Compound & System & Method & Remark & Dissociation energy for loss of one atom as an isolated adatom [eV] \\
\hline
Ag_4 cluster on α-cristobalite SiO$_{2}$(101) with 4.9 single silanols per nm² & lowest-energy isomer identified, without surface reaction & PBEsol & the same calculation in r2SCAN+rVV10 missed its lab check; may include a change of the surface itself & 1.99 \\
5-atom Sn cluster on hydroxylated α-Al$_{2}$O$_{3}$(0001), with 15.3 bridging OH per nm² & lowest-energy isomer identified, without surface reaction & r²SCAN+rVV10 & this method missed its lab check; may include a change of the surface itself & 1.55 \\
Mo_3/ML-MoS$_{2}$ (ML = monolayer) & lowest-energy isomer identified, without surface reaction & PBEsol & the same calculation in r2SCAN+rVV10 missed its lab check; rests on an intact structure that is metastable against reacting with the surface; the flat form isn't level & 2.99 \\
a 6-atom Ag cluster on Si(111), with one CH3 on each top Si atom & lowest form found, unreacted with the surface & rev-vdW-DF2 & the same calculation in r2SCAN+rVV10 missed its lab check; the program warned about an electronic state & 2.25 \\
Mn_3/ML-WS$_{2}$ (ML = monolayer) & lowest-energy isomer identified, without surface reaction & PBEsol & the same calculation in r2SCAN+rVV10 missed its lab check; rests on an intact structure that is metastable against reacting with the surface; its magnetic state differs between methods & 1.63 \\